First-principles data

At the r2SCAN level, SrSc2Pt9 [R-3m] shows a wavelength (dip in reflectance) of 410 nm and a reflectance (dip in reflectance) of 57 %.
According to r²SCAN+rVV10, K2C4O2S2·2H2O [P21/c] has an electrons per atom (filled shells, O 2p) of 4.8, a band centre from the valence band top (filled shells, O 2p) of -4.64 eV, an electrons per atom (filled shells, S 3p) of 4.4 and a band centre from the valence band top (filled shells, S 3p) of -2.31 eV.
At the r2SCAN level, Pd4CuAgAu2 [No. 123] shows an electrons per atom (filled shells, Pd 4d) of 9.4, a band centre from the Fermi level (filled shells, Pd 4d) of -2.14 eV, an electrons per atom (filled shells, Cu 3d) of 9.8, a band centre from the Fermi level (filled shells, Cu 3d) of -1.99 eV, an electrons per atom (filled shells, Ag 4d) of 9.8 and a band centre from the Fermi level (filled shells, Ag 4d) of -4.30 eV.
At the r²SCAN+U level, CaBiNiO5 [No. 14] shows a magnetic moment of 0.00 μB/atom.
At the r2SCAN level, Ni14PtAl [No. 38] shows a states at Fermi level with spin-orbit coupling of 1.06 per eV per atom and a cohesive energy with spin-orbit coupling of 4.64 eV/atom.
According to r²SCAN+U, MnSc2VO6 [P1] has an electron effective mass of 21.00 m_e.
At the r2SCAN level, Mg4Zn [No. 87] shows an absorption of a small sphere in water (400 to 700 nm) of 4.0 μm²/μm³ and an absorption of a small sphere in water (700 to 1350 nm) of 1.1 μm²/μm³.
At the r²SCAN+rVV10 level, TaWSe4 [No. 187] shows a states at the Fermi level per eV per atom of its element (Ta 5d) of 0.96, a states at the Fermi level per eV per atom of its element (W 5d) of 0.099 and a states at the Fermi level per eV per atom of its element (Se 4p) of 0.088.
At the r²SCAN+rVV10 level, Rb2TlMg2Br7 [I4/mmm] shows an electron effective mass of 0.47 m_e.
At the r²SCAN+rVV10 level, Cs3Ac2NpTe6 [No. 12] shows a calculated band gap of 1.33 eV.
At the HSE06 level, ScTe3 [Cmcm] shows a calculated band gap with spin-orbit coupling of 0.00 eV.
At the r2SCAN level, BaCu5GaP2 [No. 123] shows a formation energy of -0.44 eV/atom.